formula  theory  remark  adsorption energy at the step's foot, from the free atom (negative if bound) [eV]
one Ti adatom at the A step of Hf(0001), the step with a square microfacet  DFT-PBEsol  the same calculation in r2SCAN+rVV10 missed its lab check on metal adatoms  -5.322